Computed values

ZrNb5C5 in C2/m, dilute Se solute | DFT (r2SCAN) | heat of solution of selenium on the carbon sublattice: 1.09 eV | enthalpy of solution of Se substituting for C at the solubility limit: 3.62 eV | volume change per Se atom substituting for C: 11.6 Å3
Zr2GaC in P63/mmc, dilute Se impurity | DFT (r2SCAN) | heat of solution of selenium on the carbon sublattice: -0.70 eV | enthalpy of solution of Se substituting for C at the solubility limit: 2.22 eV | volume change per Se atom substituting for C: 12.8 Å3